O interstitial in a stack of monoclinic HfO₂(010) between two TiN(001) electrodes with 3.7 more O per nm², electrode side of interface 1, 2.3 Å from the interface, 9.4×10¹³ /cm² by HSE06 hybrid DFT (remark: one site in one model; the defect moves or rebonds away from this site; not checked against measurements) -> E^f at EF of the metal electrode, vs. O₂ molecules 1.03 eV
bare W(110) versus amorphous Si3N4 with 4.3 F and 4.3 NH per nm², initial uptake of tetrakis(dimethylamido)hafnium with no inhibitor, precursor at 10 Pa by transition-state theory on optB88-vdW//r2SCAN+rVV10 (no better than guessing on published processes) (remark: r2SCAN+rVV10 missed its lab check on sticking probabilities; first steps on ideal surfaces, not a film's selectivity; one patch of a glass that a learned potential made; the limits are for a further step that takes 1 s or no time; the slab has a lower form; this approach missed its lab check on selectivity; uptake on W(110) may be too high) -> lower limit of log10 of the uptake rate on W(110) over that on fluorinated Si3N4 (250 °C) 0.1, lower limit of log10 of the uptake rate on W(110) over that on fluorinated Si3N4 (350 °C) 1.1, upper limit of log10 of the uptake rate on W(110) over that on fluorinated Si3N4 (250 °C) 1.9, upper limit of log10 of the uptake rate on W(110) over that on fluorinated Si3N4 (350 °C) 3.2
clean α-Al₂O₃(0001) surface, ordered monolayer of the amine C12H27N (R-NH2 → RNH2*, R = dodecyl) by r2SCAN+rVV10 on rev-vdW-DF2 geometries (remark: not checked against measurements; a small difference, which magnifies errors) -> reaction energy per additional molecule as coverage goes from 2.56 to 3.41 nm⁻² (negative if favourable) -2.5 eV, reaction energy per additional molecule as coverage goes from 3.41 to 5.11 nm⁻² (negative if favourable) -1.8 eV
dissociative electron capture by gaseous HfF₃Cl to give HfF₂Cl⁻ and atomic fluorine by r2SCAN-D4//ωB97X-D3(BJ) (remark: not checked against measurements) -> 0 K thermochemical threshold energy 5.83 eV
rutile (titanium dioxide), Ag-on-Ti substitution by HSE06 hybrid DFT (remark: less sure for a partly filled d or f shell; a charge may not be stable; the host's gap is unsure) -> (1+/0) level relative to the valence band maximum 0.63 eV, donor ionization energy (1+/0) 2.77 eV, acceptor ionization energy (0/1-) 0.82 eV, (0/1-) level's depth below the conduction band minimum 2.59 eV
α-cristobalite SiO2(101) with 4.9 single silanols per nm², C atom (in C3H7Cl3MoO; bonded to H, O and 2 C) of the adsorbed product of the step O-MoCl4* + iPrOH → O-MoCl3(OiPr)* + HCl (earlier: MoCl5 binds at O-H and loses Cl as HCl), coverage 0.61 per nm² by r2SCAN on r2SCAN+rVV10 geometries (remark: the product may have lower forms) -> C Bader charge (ground state) 0.46 e, Bader charge of C with the core hole (hole charge included) -0.54 e, extra electrons in the adsorbate's Bader volumes with the core hole relative to the ground state (overestimate of charge transfer) 0.16
hexagonal pentatitanium trisilicide (Ti₅Si₃) (P6₃/mcm), Na diffusion by exchange with a vacancy, on the Ti sublattice, in a pair with one Ti vacancy by r2SCAN meta-GGA (remark: not checked against measurements; activation energies built on it missed their lab check) -> migration energy along [001] 2.84 eV, upper-bound activation energy for migration in three dimensions 3.37 eV, maximum saddle-point energy of the dopant-moving jumps, with the lowest dopant–vacancy pair as zero 1.20 eV
H at the coincidence interface of Rh(111) with Ti(0001), one solute atom per 1.00 nm², matched at 16:13 surface cells, rotated by 13.9°, Ti strained by 1.6% and 1.6% by r2SCAN meta-GGA (remark: not checked against measurements; an idealized interface, with no sites tried inside the Ti) -> min E_seg vs. interstitial solute in bulk Rh (E_seg < 0: segregation favored) -1.03 eV
*WO(C₂H₅)Cl₃ → *WO(C₂H₄)Cl₃ + *H over W(110) by r2SCAN+rVV10//rev-vdW-DF2 (remark: this method puts whole depositions too far uphill; a bond is so stretched that an adsorbate may be little more than its pieces) -> surface reaction energy ΔE, each adsorbate in its own cell -0.91 eV
short-circuited Ru(0001)/Hf₀.₅Zr₀.₅O₂(111)/Ru(0001) capacitor with a polar Pca2_1 film, 6 cation planes thick, ordered alloy, hcp Ru strained to fit the film, abrupt single-domain model, polarization counted from cubic fluorite, polarized from bottom to top, with one O vacancy just under cation plane 6 from the bottom (by its place in the cubic fluorite), on a site that is threefold in the bulk, one per 45 Å², neutral cell by RPBE on r2SCAN+rVV10 geometries (remark: not checked against measurements) -> formation energy of a vacancy with respect to O₂ at 0 K, without correction 4.35 eV
solid Gd(C12H22NO2)3 (C12H22NO2 has SMILES CCC(C=C([O-])C(C)(C)C)=NCCOC), molecular solid, P1̄, 2 f.u. per primitive cell, assumed isostructural with the neodymium analogue by rev-vdW-DF2 -> average length of the Gd–O bonds 2.435 Å, average length of the Gd–N bonds 2.521 Å, shortest intermolecular d(H···H) 1.89 Å, closest approach of carbon and hydrogen atoms in different molecules 2.68 Å, shortest intermolecular d(C···C) 3.43 Å, closest approach of gadolinium and carbon atoms in different molecules 4.07 Å
amorphous In-Ga-O with In:Ga = 2:1, In atom (with a share of the trapped electrons; neighbours O at 2.09, 2.14, 2.17 and 2.37 Å; nearest metal Ga at 2.91 Å; 1.74 Å from the defect) at an O vacancy (charge 0; the missing O was bonded to 1 In and 2 Ga; nearest metals In at 1.7 Å, Ga at 1.8 Å, Ga at 2.5 Å, Ga at 3.3 Å and In at 3.4 Å) by LAK ΔSCF on r2SCAN geometries (remark: not checked against measurements; a learned potential made the glass; includes a lasting rearrangement of the glass) -> In 3d core-level shift (CLS) from the mean In binding energy in the pristine film -0.23 eV
gas-phase SiH₄ activation by RhCl(CO)₂ through oxidative addition to yield RhH(SiH₃)Cl(CO)₂ by ωB97X-D3(BJ) -> Si···H distance for the cleaved bond in the product 1.99 Å, Mayer bond order (MBO) of the cleaved Si–H bond in the product 0.22, r_Rh–Si (new bond, product geometry) 2.32 Å, BO_Mayer(Rh–Si) of the new bond in the product 0.93, r_Rh–H (new bond, product geometry) 1.57 Å, BO_Mayer(Rh–H) of the new bond in the product 0.73
gaseous TiOI, name: iodooxotitanium by CCSD(T)//ωB97X-D3(BJ) (remark: not checked against measurements; probably a little low, as the bonds to iodine come out too short) -> vertical detachment energy of the anion 1.63 eV
bare CoSi2(111), ending in a Si-Co-Si trilayer, surface Si atom (bonded to 3 Co and 2 Si, and to Cl and W of the adsorbate; 0.1 Å above the adsorbate-free surface's top heavy atom) beside reacted WCl5 (split into Cl2W (on Co and Si), 2 × Cl (on Si) and Cl (on Co and Si)), coverage 0.91 per nm² by r2SCAN on r2SCAN+rVV10 geometries (remark: other products may be lower) -> Si Bader charge (ground state) 0.79 e, Bader charge of Si with the core hole (hole charge included) -0.09 e
S substituting for Si at the coincidence interface of Pnma NiSi(010) with Ta-terminated WC-type TaN(0001), interfacial solute density of one atom per 1.42 nm², 5:19 surface cells in coincidence at 7.4°, TaN side strained by 3.5% and -3% by DFT (PBEsol) (remark: the same calculation in r2SCAN missed its lab check; an idealized interface, with no sites tried inside the TaN; the fracture surfaces are metastable; the conductor would break within itself first) -> free-surface minus interface segregation energy per solute atom (Rice-Wang, negative = embrittling), with the solute on the NiSi fracture surface -1.86 eV